| compound | symmetry | case | functional | theoretical energy gap [eV] | measured |
|---|---|---|---|---|---|
| rhombohedral Mg₆S₃Se₂Te | No. 160 | - | HSE06 | 2.24 | - |
| tetragonal WPt₆Ga | No. 123 | - | mBEEF | 0.00 | - |
| tetragonal La₂Pd₄P₃ | No. 119 | - | HSE06 | 0.00 | - |
| tetragonal TaW₄Cr₄ | No. 139 | +1% biaxial strain in the (001) plane | HSE06 | 0.00 | - |
| orthorhombic Mg₃PdAu₅Zn₃ | No. 44 | +0.5% uniaxial strain along [100] | HSE06 | 0.00 | - |
| SiSe2 | Ibam | +1.5% uniaxial strain along [100], other dimensions held | SCAN0 | 3.86 | unstrained SiSe2 (phase not stated): band gap = 2.4 eV |
| corundum-type In₂O₃ | - | -4.5% uniaxial strain along [1-100], other dimensions held | HSE06 | 2.99 | unstrained In2O3 (corundum (α), R-3c): optical gap = 3.7 eV |
| Ga2SSe2 | Immm | - | r2SCAN | 0.00 | - |
| In2Al3PAs4 | Imm2 | +1% biaxial strain in the (001) plane | GW (G0W0@HSE06) | 2.03 | - |
| monoclinic Pb₄Ge₇C₅ | No. 6 | - | optB86b-vdW | 0.00 | - |
| tetragonal Sn₂SO₅ | No. 114 | - | PBEsol | 3.50 | - |
| rhombohedral Nb₆Ti₇ | No. 166 | - | PBEsol | 0.00 | - |